Relaxed structures from a DFT study of N on C's site at the C core of the 90° Shockley partial in SiC (F-43m)

They can include metastable forms and reference structures, such as a clean host or a free molecule. Learned potentials proposed many of the starting structures, and made any amorphous part.

The defect in the dipole's cell (C287NSi288, net moment 1 μB), relaxed in r2SCAN:
576
Lattice="15.0888 -15.1411 0.0158 16.9147 15.1411 -0.0209 0 0 12.3218" pbc="T T T"
C 8.44 -7.888 0.012
C 19.138 -7.864 0.006
Si 15.607 -7.254 0.008
Si 20.907 -7.246 0.005
C 15.64 -5.364 0.01
C 20.928 -5.372 0.013
Si 22.698 -4.768 0.02
Si 6.601 -4.697 0.008
Si 12.087 -4.717 0.003
Si 17.426 -4.734 0.011
C 22.75 -2.869 0.024
C 27.859 -2.921 0
C 6.525 -2.805 0.003
C 12.189 -2.825 0.004
C 17.521 -2.847 0.014
Si 2.878 -2.196 0.006
Si 14.026 -2.199 0.009
Si 19.309 -2.218 0.014
C 2.62 -0.308 0.028
C 14.281 -0.316 0.011
C 19.526 -0.33 0.008
Si 16.076 0.321 0.004
Si 6.051 0.363 0.015
C 16.27 2.209 0.007
C 27.271 2.158 -0.005
C 11.068 2.348 -0.004
Si 18.07 2.841 0.006
Si 12.821 2.898 0.005
C 18.149 4.732 0.005
C 23.541 4.665 0.02
C 12.866 4.763 0.008
Si 25.346 5.321 -0.003
Si 14.628 5.376 0.005
Si 19.946 5.353 0.007
C 9.34 7.249 -0.003
C 14.638 7.254 0.004
C 19.966 7.251 0
Si 11.107 7.851 0.018
Si 16.402 7.886 -0.002
Si 21.756 7.883 0.002
C 11.088 9.713 0.042
C 16.367 9.773 -0.01
C 21.732 9.786 -0.008
Si 12.835 10.352 0
Si 18.131 10.408 -0.012
Si 24.528 -2.323 0.148
Si 10.909 0.502 0.142
Si 23.527 2.731 0.053
C 25.044 -0.506 0.565
Si 8.81 0.507 1.168
C 26.589 -0.495 1.293
C 9.407 -2.733 1.45
C 13.058 -12.935 1.538
Si 14.818 -12.294 1.545
C 14.74 -10.405 1.546
C 20.031 -10.363 1.531
Si 11.13 -9.806 1.546
Si 16.507 -9.77 1.547
C 11.128 -7.888 1.544
C 16.491 -7.883 1.547
C 21.776 -7.876 1.541
Si 12.928 -7.255 1.547
Si 23.546 -7.285 1.55
Si 18.261 -7.248 1.547
C 12.963 -5.354 1.55
C 18.29 -5.367 1.55
C 7.549 -5.3 1.544
Si 9.366 -4.662 1.507
Si 26.969 -2.33 1.538
Si 11.333 -2.152 1.531
C 22.135 -0.381 1.494
Si 18.7 0.315 1.544
Si 30.19 0.312 1.503
C 3.262 2.23 1.53
C 13.642 2.218 1.547
C 18.94 2.202 1.548
C 8.446 2.322 1.468
Si 26.268 2.724 1.539
Si 15.419 2.849 1.55
Si 20.777 2.803 1.548
Si 4.983 2.907 1.516
Si 10.197 2.949 1.528
C 15.493 4.735 1.546
C 20.84 4.706 1.546
C 26.241 4.663 1.532
C 10.218 4.799 1.541
Si 6.697 5.407 1.51
Si 11.989 5.38 1.546
Si 17.272 5.367 1.545
C 22.666 7.246 1.544
C 17.291 7.258 1.54
Si 13.75 7.87 1.545
Si 19.072 7.889 1.539
C 13.72 9.746 1.542
C 19.043 9.785 1.531
Si 15.468 10.393 1.53
Si 20.823 10.429 1.53
C 15.381 12.278 1.515
Si 17.117 12.929 1.517
C 16.9 14.821 1.513
Si 7.543 -7.235 1.554
C 23.541 -5.434 1.556
Si 20.064 -4.75 1.553
Si 25.295 -4.837 1.616
Si 14.767 -4.73 1.551
C 20.141 -2.867 1.551
C 3.828 -2.814 1.55
C 14.868 -2.838 1.557
Si 21.914 -2.268 1.563
Si 16.68 -2.204 1.554
Si 5.612 -2.144 1.565
C 5.339 -0.256 1.611
C 11.749 -0.3 1.594
C 16.895 -0.318 1.555
Si 3.484 0.344 1.56
Si 13.492 0.327 1.568
C 24.375 2.099 1.64
Si 22.651 5.321 1.561
C 11.991 7.242 1.555
C 25.266 -2.995 1.695
Si 23.901 0.227 1.832
C 9.086 -0.276 2.895
Si 27.416 0.265 2.934
Si 8.598 -2.104 3.022
C 29.292 -0.337 2.995
Si 21.331 0.269 3.04
C 27.247 2.163 3.048
Si 29.036 2.819 3.05
Si 7.577 2.952 3.016
C 7.579 4.806 3.045
Si 14.473 12.915 3.043
C 15.718 -12.926 3.083
Si 17.467 -12.285 3.09
C 12.052 -10.422 3.083
C 17.396 -10.4 3.086
Si 13.835 -9.782 3.084
Si 19.15 -9.758 3.082
C 8.441 -7.886 3.092
C 13.823 -7.887 3.085
C 19.132 -7.885 3.086
Si 15.608 -7.255 3.087
Si 20.895 -7.27 3.084
Si 10.236 -7.232 3.081
C 15.644 -5.365 3.089
C 20.903 -5.413 3.09
C 10.255 -5.304 3.07
Si 22.669 -4.842 3.094
Si 12.078 -4.704 3.089
Si 17.429 -4.734 3.09
Si 6.652 -4.639 3.09
C 22.674 -3.017 3.091
C 27.856 -2.905 3.084
C 12.159 -2.806 3.101
C 17.53 -2.847 3.091
C 6.646 -2.67 3.089
Si 2.872 -2.199 3.084
Si 14.016 -2.191 3.1
Si 19.32 -2.221 3.091
C 2.63 -0.307 3.083
C 14.279 -0.308 3.126
C 19.533 -0.333 3.079
Si 0.831 0.323 3.064
Si 10.858 0.348 3.096
Si 16.081 0.325 3.109
C 11.011 2.239 3.064
C 16.276 2.212 3.091
C 21.652 2.156 3.105
C 5.822 2.354 3.068
Si 18.076 2.845 3.09
Si 12.786 2.854 3.082
C 12.845 4.733 3.086
C 18.155 4.737 3.086
C 23.544 4.677 3.121
Si 25.351 5.326 3.079
Si 9.341 5.404 3.075
Si 14.617 5.361 3.085
Si 19.953 5.356 3.087
C 14.631 7.242 3.083
C 9.337 7.259 3.083
C 19.977 7.262 3.079
Si 11.109 7.846 3.098
Si 16.398 7.881 3.079
Si 21.771 7.902 3.08
C 11.095 9.698 3.119
C 16.365 9.768 3.071
C 21.763 9.827 3.071
Si 12.832 10.356 3.084
Si 18.128 10.404 3.069
C 18.032 12.294 3.058
Si 24.359 -2.35 3.247
Si 6.014 0.503 3.214
Si 23.531 2.753 3.174
C 23.85 -0.516 3.696
Si 8.104 0.513 4.253
C 22.312 -0.5 4.419
C 26.757 -0.382 4.507
C 13.042 -12.939 4.612
Si 14.811 -12.3 4.622
C 14.736 -10.409 4.625
C 20.03 -10.36 4.632
Si 11.151 -9.781 4.624
Si 16.505 -9.773 4.627
C 11.14 -7.873 4.62
C 16.489 -7.885 4.628
C 21.778 -7.875 4.625
Si 18.259 -7.252 4.626
Si 23.547 -7.278 4.64
Si 7.543 -7.233 4.632
Si 12.936 -7.248 4.625
C 12.971 -5.352 4.624
C 18.288 -5.373 4.63
C 23.545 -5.424 4.647
C 7.549 -5.302 4.63
Si 20.061 -4.763 4.63
Si 9.363 -4.664 4.622
Si 14.775 -4.729 4.629
C 20.138 -2.888 4.631
C 3.811 -2.833 4.619
C 14.883 -2.84 4.632
C 9.4 -2.735 4.62
Si 21.911 -2.325 4.618
Si 26.969 -2.274 4.609
Si 16.696 -2.203 4.633
Si 5.577 -2.145 4.626
C 16.934 -0.318 4.638
Si 3.422 0.336 4.643
Si 18.74 0.316 4.626
Si 30.162 0.309 4.557
C 3.255 2.23 4.62
C 13.63 2.222 4.629
C 18.945 2.205 4.631
C 8.435 2.324 4.552
Si 15.416 2.848 4.628
Si 20.772 2.817 4.632
Si 26.343 2.807 4.622
Si 4.978 2.912 4.62
Si 10.19 2.905 4.602
C 15.491 4.735 4.627
C 20.839 4.717 4.631
C 26.281 4.711 4.613
C 10.213 4.772 4.612
Si 22.647 5.34 4.642
Si 6.698 5.405 4.596
Si 11.983 5.369 4.627
Si 17.272 5.365 4.625
C 11.989 7.232 4.633
C 17.29 7.255 4.62
C 22.664 7.257 4.625
Si 13.749 7.865 4.623
Si 19.071 7.883 4.62
C 13.722 9.738 4.617
C 19.04 9.777 4.61
Si 15.467 10.395 4.608
Si 20.817 10.42 4.61
C 15.377 12.284 4.59
Si 17.117 12.931 4.593
C 16.897 14.824 4.576
Si 25.306 -4.83 4.672
C 25.286 -2.98 4.712
Si 11.29 -2.153 4.656
C 5.165 -0.282 4.68
C 11.565 -0.268 4.702
Si 13.425 0.34 4.659
C 24.561 2.139 4.719
Si 25.011 0.253 4.895
C 7.825 -0.282 5.962
C 27.858 -2.922 6.145
Si 8.318 -2.137 6.094
C 19.642 -0.336 6.127
C 29.372 -0.34 6.11
Si 21.522 0.262 6.091
Si 27.579 0.261 6.051
C 21.693 2.157 6.149
C 27.273 2.157 6.148
C 5.873 2.259 6.145
Si 29.047 2.83 6.144
Si 7.586 2.939 6.104
C 7.577 4.795 6.131
Si 18.13 10.408 6.149
C 18.035 12.297 6.139
Si 14.48 12.906 6.128
C 15.711 -12.926 6.165
Si 17.459 -12.283 6.17
C 12.056 -10.414 6.165
C 17.396 -10.395 6.168
Si 13.838 -9.777 6.167
Si 19.148 -9.739 6.164
C 8.443 -7.881 6.173
C 13.825 -7.882 6.167
C 19.138 -7.865 6.167
Si 15.61 -7.252 6.169
Si 10.242 -7.24 6.162
Si 20.907 -7.248 6.166
C 15.646 -5.361 6.171
C 20.929 -5.375 6.173
C 10.271 -5.328 6.15
Si 22.702 -4.778 6.188
Si 6.601 -4.696 6.169
Si 12.089 -4.714 6.164
Si 17.435 -4.731 6.171
C 22.759 -2.892 6.19
C 6.525 -2.804 6.165
C 12.192 -2.823 6.165
C 17.542 -2.842 6.173
Si 2.878 -2.196 6.167
Si 14.03 -2.197 6.171
Si 19.343 -2.218 6.168
C 2.619 -0.308 6.189
C 14.288 -0.313 6.173
Si 0.815 0.322 6.158
Si 16.088 0.324 6.166
Si 6.051 0.363 6.177
C 16.274 2.212 6.169
C 11.067 2.349 6.158
Si 18.077 2.842 6.168
Si 23.549 2.762 6.208
Si 12.819 2.9 6.167
C 18.152 4.732 6.168
C 23.55 4.684 6.179
C 12.865 4.765 6.169
Si 19.951 5.348 6.171
Si 25.354 5.332 6.157
Si 9.342 5.393 6.152
Si 14.627 5.378 6.167
C 19.968 7.248 6.164
C 9.338 7.25 6.163
C 14.637 7.255 6.165
Si 11.108 7.846 6.174
Si 16.401 7.888 6.159
Si 21.757 7.885 6.164
C 11.09 9.701 6.19
C 16.366 9.774 6.151
C 21.732 9.787 6.154
Si 12.834 10.35 6.154
Si 24.538 -2.331 6.299
Si 10.907 0.504 6.305
C 25.081 -0.512 6.663
Si 8.809 0.508 7.33
C 26.608 -0.503 7.433
C 9.408 -2.732 7.611
C 8.445 2.323 7.63
C 13.055 -12.936 7.698
Si 14.816 -12.295 7.705
C 14.74 -10.405 7.707
C 20.031 -10.361 7.693
Si 11.134 -9.803 7.707
Si 16.508 -9.768 7.708
C 11.131 -7.886 7.705
C 16.494 -7.881 7.708
C 21.776 -7.872 7.704
Si 12.931 -7.253 7.708
Si 23.543 -7.279 7.719
Si 7.545 -7.233 7.716
Si 18.265 -7.245 7.709
C 12.966 -5.351 7.71
C 18.297 -5.362 7.711
C 23.54 -5.424 7.732
C 7.55 -5.299 7.705
Si 9.366 -4.661 7.668
Si 14.772 -4.728 7.711
Si 20.073 -4.742 7.714
C 20.163 -2.858 7.715
C 3.827 -2.814 7.712
C 14.878 -2.836 7.715
Si 26.979 -2.337 7.687
Si 11.334 -2.151 7.691
Si 16.696 -2.203 7.71
Si 21.944 -2.25 7.728
Si 5.611 -2.144 7.727
C 22.205 -0.368 7.72
C 16.934 -0.317 7.7
Si 3.483 0.345 7.721
Si 13.493 0.329 7.726
Si 18.763 0.31 7.682
Si 30.181 0.311 7.659
C 3.262 2.231 7.692
C 13.643 2.22 7.707
C 18.959 2.197 7.702
Si 26.275 2.73 7.695
Si 20.798 2.787 7.712
Si 4.983 2.908 7.677
Si 15.42 2.85 7.709
Si 10.196 2.95 7.689
C 15.493 4.737 7.707
C 20.849 4.697 7.712
C 26.247 4.668 7.691
C 10.217 4.799 7.703
Si 22.655 5.322 7.724
Si 6.696 5.41 7.672
Si 11.988 5.381 7.708
Si 17.273 5.368 7.706
C 11.99 7.242 7.716
C 22.668 7.247 7.706
C 17.291 7.258 7.701
Si 13.749 7.872 7.705
Si 19.072 7.889 7.7
C 13.717 9.748 7.701
C 19.043 9.785 7.692
Si 15.466 10.395 7.69
Si 20.822 10.429 7.692
C 15.377 12.28 7.673
Si 17.114 12.93 7.676
C 16.894 14.821 7.671
Si 25.306 -4.856 7.764
C 25.292 -3.032 7.821
C 5.338 -0.256 7.773
C 11.75 -0.298 7.754
C 24.392 2.119 7.784
Si 24.013 0.245 7.93
C 9.087 -0.276 9.056
Si 27.409 0.256 9.104
C 15.717 -12.925 9.244
C 12.05 -10.425 9.244
C 17.398 -10.397 9.247
Si 13.835 -9.783 9.246
Si 19.152 -9.752 9.244
C 13.824 -7.887 9.247
C 19.137 -7.877 9.248
Si 15.609 -7.255 9.248
Si 20.901 -7.256 9.247
Si 10.236 -7.233 9.242
C 15.646 -5.365 9.25
C 10.255 -5.304 9.231
Si 12.079 -4.704 9.249
C 27.856 -2.903 9.246
Si 2.87 -2.198 9.245
Si 8.598 -2.104 9.183
C 2.627 -0.306 9.244
C 19.55 -0.332 9.239
C 29.289 -0.337 9.157
Si 0.827 0.324 9.225
C 11.011 2.239 9.224
C 16.279 2.211 9.246
C 27.242 2.157 9.21
C 5.822 2.355 9.229
Si 18.081 2.84 9.243
Si 29.033 2.815 9.212
Si 12.786 2.855 9.242
Si 7.576 2.953 9.178
C 12.845 4.735 9.247
C 18.156 4.733 9.243
C 7.579 4.808 9.206
Si 25.352 5.322 9.24
Si 9.341 5.406 9.238
Si 14.617 5.362 9.246
Si 19.955 5.354 9.246
C 14.63 7.244 9.244
C 9.338 7.26 9.246
C 19.977 7.26 9.239
Si 16.397 7.882 9.24
Si 21.772 7.901 9.242
C 16.362 9.769 9.232
C 21.763 9.826 9.232
Si 12.831 10.358 9.246
Si 18.127 10.405 9.23
C 18.03 12.295 9.219
Si 14.473 12.917 9.204
Si 17.467 -12.283 9.251
C 8.442 -7.888 9.253
C 20.914 -5.39 9.256
Si 22.676 -4.795 9.271
Si 17.432 -4.732 9.251
Si 6.652 -4.639 9.251
C 22.7 -2.931 9.287
C 12.161 -2.806 9.26
C 17.535 -2.845 9.252
C 6.646 -2.67 9.25
Si 14.019 -2.191 9.257
Si 19.327 -2.218 9.253
C 14.287 -0.308 9.278
Si 10.858 0.348 9.256
Si 16.093 0.323 9.254
Si 21.365 0.252 9.277
C 21.666 2.134 9.291
Si 23.538 2.742 9.333
C 23.547 4.67 9.282
Si 11.11 7.847 9.262
C 11.096 9.698 9.282
Si 24.45 -2.366 9.362
Si 6.014 0.504 9.375
C 24.386 -0.542 9.541
Si 8.104 0.514 10.413
C 26.796 -0.382 10.714
Si 30.158 0.307 10.722
C 8.436 2.324 10.712
C 16.895 14.824 10.738
C 13.04 -12.94 10.775
Si 14.81 -12.301 10.783
C 14.736 -10.409 10.787
C 20.031 -10.358 10.793
Si 11.148 -9.786 10.785
Si 16.505 -9.772 10.788
C 11.138 -7.877 10.781
C 16.49 -7.885 10.789
C 21.779 -7.87 10.786
Si 12.934 -7.25 10.785
Si 23.547 -7.271 10.8
Si 7.542 -7.237 10.793
Si 18.26 -7.249 10.788
C 12.969 -5.354 10.784
C 18.287 -5.37 10.793
C 23.548 -5.412 10.809
C 7.548 -5.305 10.791
Si 20.059 -4.751 10.796
Si 25.311 -4.826 10.841
Si 9.363 -4.665 10.783
Si 14.772 -4.731 10.789
C 20.135 -2.879 10.802
C 3.81 -2.833 10.779
C 14.878 -2.842 10.791
C 9.4 -2.736 10.78
Si 21.892 -2.253 10.81
Si 26.982 -2.275 10.786
Si 11.291 -2.154 10.815
Si 16.689 -2.205 10.79
Si 5.577 -2.145 10.786
N 21.932 -0.482 10.791
C 5.165 -0.282 10.84
C 16.918 -0.32 10.791
Si 3.421 0.336 10.803
Si 13.427 0.339 10.814
Si 18.713 0.313 10.783
C 3.255 2.231 10.78
C 13.631 2.22 10.787
C 18.937 2.203 10.789
Si 15.417 2.845 10.785
Si 20.763 2.817 10.796
Si 26.338 2.794 10.786
Si 4.979 2.914 10.781
Si 10.191 2.904 10.762
C 15.491 4.733 10.785
C 20.835 4.716 10.791
C 26.275 4.701 10.776
C 10.214 4.771 10.772
Si 22.645 5.331 10.804
Si 6.699 5.408 10.757
Si 11.983 5.37 10.789
Si 17.272 5.364 10.783
C 11.989 7.235 10.798
C 17.289 7.254 10.78
C 22.664 7.252 10.786
Si 13.749 7.866 10.785
Si 19.07 7.884 10.779
C 13.72 9.741 10.781
C 19.039 9.778 10.77
Si 15.466 10.396 10.77
Si 20.817 10.42 10.77
C 15.375 12.286 10.754
Si 17.115 12.931 10.755
C 25.297 -2.979 10.887
C 11.567 -0.269 10.86
C 24.546 2.118 10.883
Si 25.017 0.246 11.055
C 7.825 -0.283 12.122
Si 27.589 0.267 12.241
C 15.711 -12.926 12.326
Si 17.46 -12.283 12.33
C 12.055 -10.415 12.327
C 17.396 -10.395 12.329
Si 13.837 -9.778 12.328
Si 19.149 -9.738 12.325
C 13.822 -7.883 12.328
Si 10.238 -7.245 12.322
C 10.269 -5.331 12.311
Si 8.318 -2.138 12.254
C 29.379 -0.34 12.285
Si 0.817 0.322 12.319
Si 21.344 0.254 12.283
C 21.655 2.137 12.311
C 5.873 2.259 12.305
Si 29.047 2.83 12.307
Si 7.586 2.939 12.264
C 7.578 4.795 12.291
Si 9.343 5.392 12.311
C 18.036 12.297 12.3
Si 14.482 12.906 12.298
